r2SCAN+rVV10 predicts that cubic PbSe(100)/tetragonal Ca4P2O(001) has a W_sep of 1.17 J/m^2, a closest atomic contact across the interface of 2.77 angstrom and an interfacial dipole of 1.42 eV.

r2SCAN+rVV10 predicts that cubic CoGa(110)/trigonal La2O3(0001), lattice match 3 (remark: this method failed a lab check: work of separation) has a W_sep of 0.918 J/m^2.

r2SCAN+rVV10 gives P-1 HfZrO4(110) [baddeleyite (110)] on P-1 CaGe2O5(10-1) a W_sep of 1.75 J/m^2, a closest atomic contact across the interface of 1.75 angstrom and an interfacial dipole of -2.47 eV.

r2SCAN+rVV10 gives cubic AlP(110)/hexagonal YSF(10-10) a W_sep of 0.947 J/m^2, a closest atomic contact across the interface of 2.24 angstrom and an interfacial dipole of 0.124 eV.

r2SCAN+rVV10 gives cubic TiN(100)/cubic HgF2(100) (remark: this method failed a lab check: work of separation) a W_sep of 2.74 J/m^2.

r2SCAN+rVV10 gives F-43m InP(110) on Cmcm CaPtO3(110) a W_sep of 2.21 J/m^2, a closest atomic contact across the interface of 1.63 angstrom and an interfacial dipole of -1.40 eV.

r2SCAN+rVV10 predicts that orthorhombic NdBO3(101)/rhombohedral Al2O3(01-12) has a W_sep of 1.88 J/m^2, a closest atomic contact across the interface of 1.89 angstrom and an interfacial dipole of -1.75 eV.

r2SCAN+rVV10 predicts that cubic InAs(100)/orthorhombic RuP2(101) has a W_sep of 1.96 J/m^2, a closest atomic contact across the interface of 2.25 angstrom and an interfacial dipole of 0.420 eV.

r2SCAN+rVV10 gives cubic YPd3(111)/rhombohedral RbErO2(0001) (remark: this method failed a lab check: work of separation) a W_sep of 0.396 J/m^2.

r2SCAN+rVV10 predicts that P-3m1 Ba5Nb4O15(0001) on P-3m1 TiS2(0001) has a W_sep of 0.387 J/m^2, a closest atomic contact across the interface of 3.33 angstrom and an interfacial dipole of -0.831 eV.

r2SCAN+rVV10 predicts that cubic ScPtSb(110)/cubic Si(100), lattice match 3 has a W_sep of 2.20 J/m^2, a closest atomic contact across the interface of 2.35 angstrom and an interfacial dipole of -0.640 eV.

r2SCAN+rVV10 predicts that cubic Nb3Au(110)/monoclinic SrAl4O7(001) (remark: this method failed a lab check: work of separation) has a W_sep of 1.96 J/m^2.

r2SCAN+rVV10 gives Pmc21 AlGaN2(100) [wurtzite (11-20)] on P-62m CaP(10-10) a W_sep of 1.59 J/m^2, a closest atomic contact across the interface of 2.33 angstrom and an interfacial dipole of 1.50 eV.

r2SCAN+rVV10 predicts that Fm-3m Pt(100) on P-3m1 SrZn2P2(10-11), fit 3 (remark: this method failed a lab check: work of separation) has a W_sep of 2.38 J/m^2.

r2SCAN+rVV10 gives cubic Pt(110)/hexagonal Pt2Ge(10-10), lattice match 3 a W_sep of 3.84 J/m^2, a closest atomic contact across the interface of 2.39 angstrom and a contact potential difference (CPD) of 0.380 eV.

r2SCAN+rVV10 gives Pbca HfO2(011) on R-3 CaPdF6(01-12) a W_sep of 0.990 J/m^2, a closest atomic contact across the interface of 2.15 angstrom and an interfacial dipole of -0.675 eV.

r2SCAN+rVV10 gives R-3m Bi2GeTe4(0001) on R-3m AgScO2(01-12) a W_sep of 0.370 J/m^2, a closest atomic contact across the interface of 2.97 angstrom and an interfacial dipole of 0.0771 eV.

r2SCAN+rVV10 predicts that trigonal Hf2N2S(0001)/rhombohedral Sb2Te3(0001) has a W_sep of 0.379 J/m^2, a closest atomic contact across the interface of 3.05 angstrom and an interfacial dipole of 0.570 eV.

r2SCAN+rVV10 gives monoclinic MgV2O6(001)/hexagonal MoTe2(0001), lattice match 2 a W_sep of 0.283 J/m^2, a closest atomic contact across the interface of 3.15 angstrom and an interfacial dipole of 0.316 eV.

r2SCAN+rVV10 predicts that P6/mmm TaB2(0001) on P63/mmc Ti2AlC(0001) has a W_sep of 7.57 J/m^2, a closest atomic contact across the interface of 2.36 angstrom and a contact potential difference (CPD) of 1.52 eV.

r2SCAN+rVV10 predicts that Cmmm BiTi8O7(010) on P-6m2 TaN(10-11) has a W_sep of 3.28 J/m^2, a closest atomic contact across the interface of 2.04 angstrom and a contact potential difference (CPD) of -0.0435 eV.

r2SCAN+rVV10 gives cubic CdTe(110)/rhombohedral NaHoS2(0001), lattice match 2 a W_sep of 0.211 J/m^2, a closest atomic contact across the interface of 3.12 angstrom and an interfacial dipole of 0.769 eV.

r2SCAN+rVV10 gives orthorhombic MgSiN2(010)/cubic BeS(110) a W_sep of 0.846 J/m^2, a closest atomic contact across the interface of 1.64 angstrom and an interfacial dipole of -0.522 eV.

r2SCAN+rVV10 predicts that cubic AgCl(100)/monoclinic Ba2TiO4(001) has a W_sep of 0.774 J/m^2, a closest atomic contact across the interface of 2.23 angstrom and an interfacial dipole of 2.25 eV.

r2SCAN+rVV10 predicts that hexagonal Cd(10-10)/orthorhombic LaAsTe(001) (remark: this method failed a lab check: work of separation) has a W_sep of 0.822 J/m^2.

r2SCAN+rVV10 predicts that hexagonal V2AlC(10-10)/monoclinic CuAl(11-2) has a W_sep of 2.65 J/m^2, a closest atomic contact across the interface of 2.06 angstrom and a contact potential difference (CPD) of 0.125 eV.

r2SCAN+rVV10 gives the C-terminated Ti3AlC(111)–AgMg(110) interface a W_sep of 3.00 J/m^2, a min(W_sep, 2γ_metal) of 2.18 J/m^2, an equilibrium contact angle of 0 degrees and a film–substrate separation of 1.36 angstrom.

r2SCAN+rVV10 gives tetragonal Cu2HgSiTe4(001)/cubic BaSnO3(100) a W_sep of 0.853 J/m^2, a closest atomic contact across the interface of 1.95 angstrom and an interfacial dipole of -0.508 eV.

r2SCAN+rVV10 predicts that cubic KMgH3(100)/tetragonal Cu2ZnSnS4(100) has a W_sep of 1.13 J/m^2, a closest atomic contact across the interface of 1.38 angstrom and an interfacial dipole of -2.61 eV.

r2SCAN+rVV10 predicts that cubic SiGe(110)/monoclinic SrNb2O6(010) has a W_sep of 1.10 J/m^2, a closest atomic contact across the interface of 1.71 angstrom and an interfacial dipole of 1.70 eV.

r2SCAN+rVV10 gives hexagonal ZnO(11-20)/tetragonal CaGeN2(001) a W_sep of 2.68 J/m^2, a closest atomic contact across the interface of 1.87 angstrom and an interfacial dipole of 1.71 eV.

r2SCAN+rVV10 predicts that hexagonal Ti(0001)/hexagonal WN(0001) has a W_sep of 7.32 J/m^2, a closest atomic contact across the interface of 2.19 angstrom and a contact potential difference (CPD) of -2.30 eV.